Simulation summary

Rb2Cr2NpS6 (space group C2/m)
functional: r²SCAN
hole effective mass along [010]: 4.9 m0
a-axis hole mass mh,a: 8.1 m0